When antimony incorporated on the sulfur sublattice (Sb_S) (site 1 of 3) in ordered HfS1.5Se0.5 (space group P3m1) (1-in-12 replacement) is calculated with hybrid DFT (HSE06) (remark: doubtful), the total spin magnetic moment of the cell is 0.000 μB and the maximum local spin moment is 0.000 μB.

We ran DFT (PBE) on the (10-10) surface plane of wurtzite CdSe (space group P6_3mc) (thickness t = 7.6 Å) and found that its CBM depth below vacuum is 4.39 eV. Experimentally, CdSe (P63mc) has an electron affinity of 4.95 eV (approximate value).

When a neutral Cu interstitial in Cs2SiF6 (space group Fm-3m) (36-atom cell) is calculated with DFT (PBEsol), the total spin magnetic moment of the cell is 1 μB and the maximum local spin moment is 0.322 μB.

When magnesium incorporated on the calcium sublattice (Mg_Ca) in novgorodovaite (CaCH2O3Cl) (1-in-4 replacement) is calculated with SCAN, the theoretical largest spacing between adjacent energy levels near the Fermi level is 3.836 eV and the theoretical gap between the highest occupied and lowest unoccupied levels is 3.836 eV.

We ran HSE06@PBE on a two-dimensional (2D) nanosheet of MoSSe (space group P-3m1) (2-layer) and found that its E_vac − E_VBM is 4.77 eV.

We ran PET-MAD-S 1.6 (machine-learned potential) on Li4AgCl3Br2 (space group Immm) and found that its E_form is -1.69 eV atom⁻¹.

We ran DFT (PBE) on a two-dimensional (2D) nanosheet of W3SeS5 (remark: doubtful) and found that its E_vac − E_VBM is 5.40 eV.

When the (110) surface plane of ordered Si1.5Ge0.5C (space group C222_1) (thickness t = 9.1 Å) is calculated with DFT (PBE) (remark: doubtful: it includes the strain energy of another functional's geometry), the surface energy per unit area is 1.17 J m-2.

We ran PET-MAD-S 1.6 (machine-learned potential) on the (010) surface of ZrTiSi2 (space group P21/m) (5.5 Å film) and found that its surface energy per unit area is 1.97 J m-2.

When the (0001) surface plane of In (space group P6_3/mmc) (thickness t = 5.4 Å) is calculated with WC, the density of states within about 0.2 eV of the Fermi energy is 0.669 states/eV per atom.

When the (100) surface plane of Li2Au5 (space group C2/m) (thickness t = 9.4 Å) is calculated with DFT (PBEsol), the density of states within about 0.2 eV of the Fermi energy is 0.263 states/eV per atom.

We ran DFT (PBE) on the (110) surface plane of Ni2Cu3 (space group I4/mmm) (thickness t = 3.5 Å) and found that its workfunction is 4.73 eV.